Calculated properties

crystal & theory & remark & shortest Ti-C distance to the leaving ligand in the reactant [Å] & longest Ti-C distance to the leaving ligand in the reactant [Å] & total Wiberg-Mayer bond order to the leaving ligand & Bader charge on the leaving ligand in the reactant [e] & electronic dissociation energy to unrelaxed fragments [kJ/mol] \\
\hline
the gas-phase reaction Ti(NMe2)4(C2H4) → Ti(NMe2)4 + C2H4 & PBE0-D3(BJ) & a ligand is only loosely held & 4.211 & 4.477 & 0.00 & 0.00 & 20 \\